We ran DFT (PBEsol) on antisite disorder in cubic Al3Li (Pm-3m, no. 221) (long-range order parameter S = 0.74, with 1 fully ordered and 0 fully disordered) and found that its shortest Li–Li distance is 2.77 Å, its minimum interatomic distance r_min for Li-Al pairs is 2.78 Å and its shortest Al–Al distance is 2.75 Å.